Computed values

PuTcB2 (space group #62) | DFT-r2SCAN | Bader volume averaged over Pu sites: 17.6 Å³ | Bader volume averaged over Tc sites: 15.3 Å³ | Bader volume averaged over B sites: 8.8 Å³
CsLiAc2Se4 (space group #63) | r2SCAN+rVV10 | absolute value of eQV_zz/h at the lithium nucleus: 0.052 MHz | highest pure quadrupole resonance frequency of lithium: 0.026 MHz | principal EFG component Vzz at the Ac site: 5.79 ×10²¹ V/m² | η of the EFG at Ac: 0.53
Fr2ScInF6 (space group #225) | DFT-r2SCAN | energy separation between the two highest valence bands: 2.83 eV
BaCa2Zn4 (space group #71) | DFT-r2SCAN | real part ε1 of the complex permittivity for 633 nm light: -13 | imaginary part of the dielectric constant at a wavelength of 633 nm: 10
Y6As3PS2 (space group #12) | DFT-r2SCAN | 44 component of the elastic stiffness tensor in Voigt notation: 86.4 GPa | 55 component of the elastic stiffness tensor in Voigt notation: 52.0 GPa | 66 component of the elastic stiffness tensor in Voigt notation: 49.2 GPa | 15 component of the elastic stiffness tensor in Voigt notation: 17.2 GPa | 25 component of the elastic stiffness tensor in Voigt notation: -9.3 GPa | 35 component of the elastic stiffness tensor in Voigt notation: -7.2 GPa
MgIn6Sn5 (space group #65) | DFT-r2SCAN | imaginary part of the interband dielectric function at 3 eV: 6.0 | imaginary part of the interband dielectric function at 5 eV: 1.3
Ba8Ag2Au3 (space group #65) | DFT-r2SCAN | barium 5p occupation number per atom: 6.0 | barium 5p band centre (filled states only, Fermi level at zero): -14.61 eV | silver 4d occupation number per atom: 9.9 | silver 4d band centre (filled states only, Fermi level at zero): -5.06 eV | gold 5d occupation number per atom: 9.8 | gold 5d band centre (filled states only, Fermi level at zero): -4.65 eV
Ti3Fe2Ru (space group #123), 99Ru Mössbauer spectrum | DFT-r2SCAN | ruthenium isomer shift referenced to metallic ruthenium: 0.09 mm/s | Ru quadrupole coupling constant: 0.20 mm/s | principal EFG component Vzz at the Ru site: 2.54 ×10²¹ V/m² | η of the EFG at Ru: 0.00
Au2ZnGa2 (space group #194) | DFT-r2SCAN | perceptual lightness L*: 85 | redness (a*): 2 | CIELAB yellow-blue coordinate b*: -4 | CIELAB chroma C*: 4
Sc4GaAlO (space group #63) | DFT-r2SCAN | cell volume per atom: 18.9 Å^3/atom
HfZrTiRh (space group #44) | DFT-r2SCAN | G-modulus: 50.1 GPa | Young's modulus (Y): 134 GPa | Poisson's ratio (μ): 0.33 | crystallographic density Dx: 9.49 g/cm^3 | modulus of hydrostatic compression: 133 GPa | universal anisotropic index: 0.13
NdNi2P2 (space group #139) | DFT-r2SCAN | bulk elastic modulus: 139 GPa